crystal  case  functional  remark  segregation energy from its most stable site in bulk Cu (negative if bound) [eV]
Cl diffusion along the Σ13 (320)[001] symmetric tilt grain boundary in fcc Cu  -  r2SCAN  this method missed its lab check  -1.28
Zn diffusion along the coincidence interface of Cu(111) with bcc Ta(110)  near-coincidence match 14:10, rotated through 10.2°, Ta layer strained in plane by 3.1% and -2.7%  RPBE  the same calculation in r2SCAN missed its lab check; an idealized interface  -0.05